First-principles data

According to HSE06 on r²SCAN geometries, an O atom (bonded to 3 In; 2.96 Å from the defect) at interstitial H (charge -1; as a hydroxyl; nearest metals Zn at 2.3 Å, In at 2.6 Å, In at 2.7 Å, In at 2.8 Å and Ga at 2.9 Å) in low-density amorphous InGaZnO<sub>4</sub> (4.75 g/cm³) (remark: such values missed their lab check; a learned potential made the glass; metals trap two of the electrons, and in HSE06 such forms are almost never as stable as charge +1; includes a lasting rearrangement of the glass) has a ¹⁷O QCC (C_Q) of 5.42 MHz.
At the PBEsol level, Mn at the Σ7 (321)[-111] symmetric tilt grain boundary in fcc Rh (substituting for Rh, 1.23 solute atoms per nm²) shows a Mn impurity moment of 3.09 μB.
According to HSE06, Sn_Mo in free-standing monolayer 2H-MoSe<sub>2</sub> (remark: such values missed their lab check) has an ε(-/2-) − E<sub>v</sub> of 1.87 eV, an E<sub>c</sub> − ε(-/2-) of 0.11 eV and a defect level ε(-1/-2) with respect to the vacuum level of -3.85 eV.
According to RPBE//rev-vdW-DF2, the reaction Rh(CH2CHCH2)3* → Rh(CH2CHCH2)2(CH2CCH2)* + H* on Si-terminated MnP-type RhSi(011) (axes b < a < c) has a barrier height from the adsorbed reactant to the transition state of 1.13 eV and a TS energy vs. gas-phase reactant of 0.94 eV.
According to ωB97X-D3(BJ), the protolytic ligand substitution of Al(CH<sub>3</sub>)<sub>3</sub>(g) with (CH<sub>3</sub>)<sub>3</sub>CNH<sub>2</sub>(g) that produces Al((CH<sub>3</sub>)<sub>3</sub>CNH)(CH<sub>3</sub>)<sub>2</sub>(g) and releases CH<sub>4</sub>(g) has a ΔS<sub>rxn</sub> at 298 K and 1 bar of -34.4 J/(mol K) and a ΔZPE_rxn of 0.9 kJ mol⁻¹.
At the r2SCAN level, substitutional N_O in the Ti<sub>3</sub>AlC(001)-electrode/a-HfO<sub>2</sub>/Ti<sub>3</sub>AlC(001)-electrode stack (1.6 Å from the electrode's outer plane at interface 1, at a site bonded to 1 Al + 2 Hf, 7.2×10¹³ per cm²) (remark: one site in one model) shows a Bader electron transfer from the defect to the electrode of -0.39, a shortest bond length of the N atom, to Al of 1.84 Å and a Bader charge of the N atom of -1.97 e.
At the r²SCAN+rVV10 with PBEsol's Born charges and ε∞ level, a rutile TiO<sub>2</sub>/GeO<sub>2</sub> (100) superlattice (1 and 3 cation planes in turn, stress-free, space group P2/m, the ideal rutile cell's axes, single domain at 0 K and fixed strain) (remark: this method missed its lab check; undoped rutile TiO2 comes out much too soft) shows an out-of-plane dielectric constant between fields of ±1 MV/cm of 18.7, a ΔP<sub>⊥</sub> at an out-of-plane field of 1 MV/cm of 1.56 μC cm⁻² and an energy stored per unit volume at 1 MV/cm along the layer normal of 0.79 J/cm³.
At the RPBE//rev-vdW-DF2 level, the reaction 2 Ru(dmbd)(CO)3(g) + 3 SiHCl3(g) → Ru2Si3(s) + 6 C2H2(g) + 6 CO(g) + H2(g) + 9 HCl(g) (dmbd: 2,3-dimethylbutadiene) (remark: this method missed its lab check, putting depositions too far uphill) shows an electronic energy change of the reaction, ΔE of 22.58 eV, a Gibbs free energy of reaction at 200 °C and 1 bar partial pressure of each gas of 9.13 eV, a Gibbs free energy of reaction at 300 °C and 1 bar partial pressure of each gas of 6.69 eV and a Gibbs free energy of reaction at 400 °C and 1 bar partial pressure of each gas of 4.25 eV.
According to rev-vdW-DF2, hydrogenation of the surface acac ligand to Hacac* by HCOOH*, leaving HCOO*, on Mo(321) (Hacac: acetylacetone (enol), acac: acetylacetonate) (remark: this method missed its lab check; the barrier may be too low, as DFT didn't follow the whole path) has an E<sub>a</sub> relative to separately adsorbed reactants of 0.95 eV.
At the r²SCAN ΔSCF on r²SCAN+rVV10 geometries level, a C atom (bonded to 3 H and Al, and to Al of the surface; one of 2 alike) of intact adsorbed AlMe2(OiPr) on clean α-Al<sub>2</sub>O<sub>3</sub>(0001) surface (coverage 0.73 per nm²) (remark: not checked against measurements; at best metastable, as a reacted form is lower) shows a C 1s photoelectron binding-energy shift ΔE<sub>b</sub>, taking C bonded to 3 H and Al in gaseous Me2Al(O-i-Pr) as zero of -0.03 eV, an initial-state part of the C 1s shift (relative to C bonded to 3 H and Al in gaseous AlMe2(OiPr)) of 1.00 eV and a final-state (screening) part of the C 1s shift (relative to C bonded to 3 H and Al in gaseous AlMe2(OiPr)) of -1.03 eV.
According to scalar-relativistic Hartree-Fock, an isolated pair of neutral Co and Ta atoms (lowest electronic state found, relative to the separate atoms) (remark: not checked against measurements) has an interaction energy at a separation of 0.7 Å of 692.9 eV, an interaction energy at a separation of 0.8 Å of 383.6 eV and an interaction energy at a separation of 0.9 Å of 220.5 eV.
At the r²SCAN+rVV10//PBE0-D3(BJ) level, the gas-phase reaction Al(CH3)2F → Al(CH2)F + CH4 (remark: not checked against measurements) shows a reaction enthalpy at 298 K of 297.7 kJ mol⁻¹.
According to r²SCAN+rVV10, Si<sub>0.5</sub>Ge<sub>0.5</sub>(100)-(2×1) with Cl-capped dimers (one Cl per dimer atom) and adsorbed ZrCl<sub>4</sub> (coverage 0.82 per nm², intact) (remark: one random arrangement of the alloy) has a net QTAIM charge of the adsorbate of 0.00 e and a ΔE<sub>vac</sub> on adsorption of 0.23 eV.
At the ωB97M-V//ωB97X-D3(BJ) level, gaseous ZnMe(CH2SiMe3) (name: methyl(trimethylsilylmethyl)zinc) shows an energy change on structural relaxation of the cation after vertical ionization of -0.52 eV.
According to rev-vdW-DF2, the surface reaction RuOF<sub>3</sub>_ads → RuOF<sub>2</sub>_ads + F_ads on single-crystal Ru(0001) (remark: this method puts whole depositions too far uphill) has a reaction energy at infinite separation of the adsorbed species of -0.27 eV.
At the LAK + Boltzmann transport with a constant relaxation time level, CaHgSn (P63mc) (r2SCAN structure) (remark: the same calculation in r2SCAN missed its lab check on Hall coefficients for a constant mean free path; a component's sign depends on the scattering that is assumed; so anisotropic that a polycrystal's value can lie far from the mean) shows an ordinary Hall coefficient for B ∥ a and ω<sub>cτ</sub> ≪ 1 at 295 K (R<sub>H</sub> < 0 for electrons) of 41.4 ×10⁻¹⁰ m³/C, a 295 K low-field ordinary Hall coefficient (B along c, electrons negative, holes positive) of -11.5 ×10⁻¹⁰ m³/C and an ordinary ⟨R<sub>H</sub>⟩ (295 K, B → 0, orientation average) of 23.8 ×10⁻¹⁰ m³/C.
At the RPBE level, C at the coincidence interface of Mo(110) with N-terminated WC-type TaN(0001) (one solute atom per 1.05 nm², matched at 15:14 surface cells, rotated by 0.4°, TaN strained by 1.4% and -0.7%) (remark: the same calculation in r2SCAN missed its lab check; an idealized interface, with no sites tried inside the TaN; the fracture surfaces are metastable) shows a solute-induced change in the work of separation per solute atom in the Rice-Wang model, solute on the TaN side after fracture (negative = embrittling) of 1.73 eV.
According to transition-state theory on rev-vdW-DF2//r²SCAN+rVV10 (no better than guessing on published processes), the initial uptake of tricarbonyl(trimethylenemethane)ruthenium after the inhibitor (dimethylamino)trimethylsilane (100 Pa; a layer with a one-molecule gap in each cell wherever it stays) on clean (0001) surface of cobalt in comparison with amorphous SiO<sub>2</sub> bearing 4.1 OH per square nanometer (precursor at 10 Pa) (remark: this method missed its lab check on sticking probabilities; first steps on ideal surfaces, not a film's selectivity; one patch of a glass that a learned potential made; the limits are for a further step that takes 1 s or no time; the reference surface relaxed to a lower form; the slab has a lower form; this approach missed its lab check on selectivity; uptake on Co(0001) may be too high; uptake on SiO2 is rough) has a lower bound on log10(r<sub>uptake</sub> on Co(0001) / r<sub>uptake</sub> on SiO<sub>2</sub>) at 250 °C of 16.8 and an upper end of the range of log10(rate on Co(0001) / rate on SiO<sub>2</sub>) for uptake at 250 °C of 19.3.
According to r²SCAN on r²SCAN+rVV10 geometries, a surface Al atom (bonded to 6 Ni and 2 Al, and to Cl of the adsorbate; 0.2 Å above the adsorbate-free surface's top heavy atom) beside intact adsorbed AlMe2Cl on bare NiAl(110) surface (coverage 1.08 per nm²) has a Bader charge on Al in the ground state of 1.74 e and a final-state Bader charge of Al, including the core-hole charge of 0.33 e.
According to HSE06 + Boltzmann transport with a constant mean free path, LaIr2Ge2 (P4/nmm) (r2SCAN structure) (remark: the same calculation in r2SCAN missed its lab check; so anisotropic that a polycrystal's value can lie far from the mean) has an apparent charge-carrier density from the modulus of the mean Hall constant at 295 K of 1.49 ×10²² cm⁻³ and a ratio of Hall mobility to mean free path (in nm) at 295 K of 2.54 cm²/Vs.
At the ωB97M-V/C-PCM//B3LYP-D4 level, the breaking of the silicon-silicon bond in SiH(SiH<sub>3</sub>)(OH)-SiH<sub>3</sub> (a molecular model of silicon) by the F⁻ ion in water (3 further explicit waters, etchant at 1 mol/L, associative path) (remark: this method missed its lab check; no saddle was found, so a constrained structure stands in for it) shows a ΔG<sub>TS2</sub> (Si-Si breaking, T = 25 °C, relative to the free reactants) of 46.5 kJ mol⁻¹.
According to r2SCAN, substitutional N on the O site in amorphous In-Ga-O (In:Ga = 2:1) (at an O site originally bonded to Ga at 1.87 Å, Ga at 1.92 Å, In at 2.24 Å) (remark: a learned potential made the glass; not checked against measurements, and a related check on crystals missed; one site in one model; may include the glass's own relaxation) has an ε(+/-) − E<sub>v</sub> of 1.35 eV.
At the HSE06 on r²SCAN geometries level, a Ga atom (bonded to 4 O at 1.83 to 1.88 Å) in amorphous indium gallium zinc oxide with an atomic ratio of In:Ga:Zn = 1:1:2 (defect-free, quenched sample 5) (remark: such values missed their lab check; a learned potential made the glass) shows a ⁷¹Ga NMR quadrupolar coupling parameter C_Q of -9.6 MHz.
According to r²SCAN + Boltzmann transport with a constant relaxation time, beta′-AgZn (r2SCAN structure) (remark: this method missed its lab check on Hall coefficients for a constant mean free path; the mean Hall coefficient's sign depends on the scattering that is assumed) has an ordinary Hall coefficient for ω<sub>cτ</sub> ≪ 1 at 295 K (R<sub>H</sub> < 0 for electrons) of 0.044 ×10⁻¹⁰ m³/C.